r2SCAN+D3(BJ) gives Cs2NaAlBr3F3 (Fmm2) (remark: doubtful: the cell and its end members may not have kept one structure) a mixing enthalpy with respect to Fm-3m Cs2NaAlF6 and Fm-3m Cs2NaAlBr6 of 48.22 meV/atom.